Q: What does PBE+D3(BJ) give for Se(Cl) in CdCl2-type MgCl2 (6.25% Se doping, +2% biaxial strain in the (0001) plane)?
A: The lattice constant a is 3.689 Å, the lattice constant c is 17.27 Å, the mean distance from the doped site to its 3 nearest neighbours is 2.592 Å and the change in volume per atom is -0.402 %.

Task: estimate the DFT-PBEsol result for a vanadium-on-germanium substitution in ZnGeN2 [R3m] (1/7 substitution).
Answer: lattice constant a 3.192 Å, lattice constant c 15.65 Å, mean distance from the doped site to its 4 nearest neighbours 1.919 Å and change in volume per atom -0.133 %

Task: estimate the DFT-PBE result for CuAlTe2 [I-42d].
Answer: lattice constant a 6.091 Å, lattice constant c 12.11 Å, density 5.113 g/cm³, mean distance to the nearest neighbour 2.617 Å and shortest distance between two atoms 2.602 Å
When CuAlTe2 (I-42d) is measured, a = 5.976, c = 11.8 Å (chalcopyrite, 298 K) and the density is 5.5 g/cm³ (chalcopyrite).

Q: What does DFT-r2SCAN give for InB3P2Sb2 [R3m]?
A: The lattice constant a is 3.695 Å, the lattice constant c is 36.98 Å, the density is 5.159 g/cm³, the mean distance to the nearest neighbour is 2.129 Å and the shortest distance between two atoms is 1.948 Å.

Q: What does DFT-PBE give for Ba2LaTaO6 [C2/m]?
A: The lattice constant a is 10.61 Å, the lattice constant b is 6.144 Å, the lattice constant c is 6.208 Å, the density is 6.925 g/cm³, the mean distance to the nearest neighbour is 2.200 Å and the β of the conventional cell is 125.1 °.

Q: What does DFT-PBEsol give for Ta2NbN3 [P-6]?
A: The lattice constant a is 5.184 Å and the lattice constant c is 2.895 Å.

Task: estimate the DFT-PBEsol result for LiAu2 [P-3m1] (under +1.2% of biaxial strain in the (0001) plane ({111} on the underlying cubic axes)).
Answer: lattice constant a 2.858 Å and lattice constant c 6.792 Å

Task: estimate the DFT-PBEsol result for K(Ba) (site 3 of 3) in Ba4Nb2O9 [P63/m] (1/8 substitution).
Answer: lattice constant a 6.052 Å, lattice constant c 16.37 Å, mean distance from the doped site to its 6 nearest neighbours 2.600 Å and change in volume per atom -0.620 %

Q: What does DFT-r2SCAN give for Sr6Si4Sb7Se [P1] (widely separated impurity pair)?
A: The lattice constant a is 9.655 Å, the lattice constant b is 10.23 Å, the lattice constant c is 13.24 Å and the shortest distance between the two Se atoms is 6.582 Å.

Task: estimate the DFT-PBE result for a (0001)-oriented film of Cu (film thickness ~13 Å).
Answer: lattice constant a 2.577 Å, mean distance to the nearest neighbour 2.556 Å and height between the outermost atoms 10.41 Å

Q: What does DFT-PBE give for a nanosheet of GaS?
A: The lattice constant a is 3.646 Å and the height between the outermost atoms is 4.668 Å.

Task: estimate the DFT-r2SCAN result for Ti(Y) in Na3CaYSe4 [P-43m] (1/4 substitution).
Answer: lattice constant a 6.465 Å, mean distance from the doped site to its 4 nearest neighbours 2.552 Å and change in volume per atom -2.329 %

Task: estimate the DFT-PBE result for Cd5SSe2Te2 [R3m].
Answer: lattice constant a 4.465 Å and lattice constant c 54.74 Å

Q: What does DFT-PBEsol give for cubic AlAs?
A: The lattice constant a is 5.680 Å, the density is 3.695 g/cm³, the mean distance to the nearest neighbour is 2.459 Å and the mean distance from As to its 4 nearest neighbours is 2.459 Å.
In the lab, it shows a = 5.661 Å (zincblende, 298 K) and a density of 3.717 g/cm³ (zincblende, 300 K).

Q: What does DFT-PBE give for N substituting for O in CuBiOTe [P4/nmm] (1 in 8)?
A: The lattice constant a is 4.055 Å, the lattice constant c is 9.889 Å, the mean distance from the doped site to its 4 nearest neighbours is 2.296 Å and the change in volume per atom is 1.340 %.

Q: What does DFT-PBE give for Cl substituting for Se (site 1 of 2) in Na2Ga2Se3 [C2/m] (1 in 12)?
A: The lattice constant a is 7.013 Å, the lattice constant b is 12.19 Å, the lattice constant c is 8.653 Å, the mean distance from the doped site to its 2 nearest neighbours is 2.615 Å and the change in volume per atom is 1.384 %.

Task: estimate the DFT-r2SCAN result for MoN [P63/mmc].
Answer: lattice constant a 2.845 Å and lattice constant c 11.40 Å

Task: estimate the DFT-r2SCAN result for GaAl5P3As3 [P3m1].
Answer: lattice constant a 3.943 Å and lattice constant c 19.30 Å

Q: What does DFT-PBE give for HfTa2NbO8 [Imm2]?
A: The lattice constant a is 6.860 Å, the lattice constant b is 6.978 Å, the lattice constant c is 6.126 Å, the density is 8.622 g/cm³, the mean distance to the nearest neighbour is 2.028 Å and the shortest distance between two atoms is 1.972 Å.

Task: estimate the DFT-r2SCAN result for N(O) (3-fold site) in polar orthorhombic ZrO2 (1/16 substitution).
Answer: lattice constant a 5.287 Å, lattice constant b 5.084 Å, lattice constant c 5.121 Å, mean distance from the doped site to its 3 nearest neighbours 2.172 Å and change in volume per atom 0.689 %

Q: What does DFT-PBEsol give for Fe(In) (next to 1 As and 3 P) in CuPt-ordered InP0.5As0.5 [R3m] (1/14 substitution)?
A: The lattice constant a is 4.192 Å, the lattice constant c is 20.57 Å, the mean distance from the doped site to its 4 nearest neighbours is 2.332 Å and the change in volume per atom is -2.738 %.

Task: estimate the PBE+D3(BJ) result for Al(Zn) in ordered Mg0.5Zn0.5O [Pmma] ((100) biaxial strain ε = +2% ({0001} in hexagonal indices), 12.5% Al substitution).
Answer: lattice constant a 4.238 Å, lattice constant b 3.559 Å, lattice constant c 6.126 Å, mean distance from the doped site to its 5 nearest neighbours 1.901 Å and change in volume per atom -0.102 %

Task: estimate the rev-vdW-DF2 result for Sn(Sc) in Ge2Sc2Te5 [P-3m1] (1/8 substitution).
Answer: lattice constant a 4.180 Å, lattice constant c 17.08 Å, mean distance from the doped site to its 6 nearest neighbours 3.107 Å and change in volume per atom 0.638 %

Q: What does DFT-PBE give for Bi substituting for Ni in Ni2SiO4 [Fd-3m] (1 in 8)?
A: The lattice constant a is 8.321 Å, the mean distance from the doped site to its 6 nearest neighbours is 2.315 Å and the change in volume per atom is 6.909 %.